Formula	Symmetry	System	Method	D(E) averaged from about 0.2 eV below to about 0.2 eV above E$_{F}$ [states/eV per atom]	Fermi velocity averaged over the Fermi surface [10⁵ m/s]	E$_{strain}$ [meV atom⁻¹]	Mean in-plane stress σ$_{∥}$ (positive = tensile) [GPa]
TaWMo$_{2}$	P2/m	+2% (001) biaxial strain, out-of-plane dimension fixed	GGA-PBE	0.432	6.922	22.36	10.56